DFT results

Within r²SCAN, cubic CsRbV2N4 (F-43m) (remark: doubtful: the cell and its end members may not have kept one structure) is found to have an energy of mixing from RbVN2 and CsVN2 in the I-42d structure of 0.005 meV/atom.